First-principles data

crystal, system, method, remark, thermochemical onset at 0 K [eV]
gas-phase dissociative electron attachment e⁻ + RhCp(CO)(CNMe) → Rh(CO)(CNMe)⁻ + Cp, CNMe: methyl isocyanide, r2SCAN-D4//ωB97X-D3(BJ), not checked against measurements, 1.84
the gas-phase dissociative ionization e⁻ + WCpH2 → WH2⁺ (rearranged) + Cp + 2 e⁻, -, B2GP-PLYP-D3(BJ)//ωB97X-D3(BJ), not checked against measurements; a ground state's spin is unsure, 12.74
gas-phase electron-impact dissociative ionization e + MnO(OH) → MnO⁺ + OH + 2e, -, CCSD(T)//ωB97X-D3(BJ), not checked against measurements, 12.40
gas-phase DEA process e⁻ + Rh(SiH3) → Rh + SiH3⁻, -, r2SCAN-D4//ωB97X-D3(BJ), not checked against measurements; a ground state's spin is unsure; an atom's spin-orbit lowering may be too small, 1.59
the gas-phase dissociative ionization e⁻ + Si(NH2)2 → Si(NH2)⁺ + NH2 + 2 e⁻, -, PBE0-D3(BJ)//ωB97X-D3(BJ), not checked against measurements, 11.10
gas-phase dissociative electron attachment e⁻ + Bi(NMe2) → Bi + NMe2⁻, -, CCSD(T)//ωB97X-D3(BJ), not checked against measurements; a ground state's spin is unsure, 0.95
dissociative ionization of gaseous Zr(O)H2 into ZrH2 + O⁺ + 2 e⁻ by electron impact, -, B2GP-PLYP-D3(BJ)//ωB97X-D3(BJ), not checked against measurements, 21.69
gas-phase ion-pair formation e⁻ + Hnacnac → CH3NC(CH3)CHCCH3⁺ (rearranged) + NHMe⁻ + e⁻, "parent molecule: N,N'-dimethyl-2,4-pentanediimine (enamine)", ωB97M-V//ωB97X-D3(BJ), not checked against measurements, 9.10
the gas-phase dissociative electron attachment e⁻ + ZnMe(OH) → ZnMe⁻ + OH, -, ωB97M-V//ωB97X-D3(BJ), not checked against measurements, 3.56
dissociative ionization of gaseous WH2F3 into WHF3 + H⁺ + 2 e⁻ by electron impact, -, CCSD(T)//ωB97X-D3(BJ), not checked against measurements, 15.74
the gas-phase ion-pair formation e⁻ + Al(SiCl3)Cl2 → AlCl2⁺ + SiCl3⁻ + e⁻, -, r2SCAN-D4//ωB97X-D3(BJ), not checked against measurements, 8.00
gas-phase dissociative ionization e⁻ + HfF2(NMe2)2 → HfF(NMe2)2 + F⁺ + 2 e⁻, -, ωB97M-V//ωB97X-D3(BJ), not checked against measurements, 24.44